DFT results

Experiment gives CdSe (P63mc) a band gap of 1.75 eV (wurtzite, 298 K). When wurtzite CdSe is calculated with HSE06, the computed band gap is 1.58 eV.
We ran r²SCAN on Zr7WB16 (P6/mmm) and found that its volume is 10.1 Å³/atom.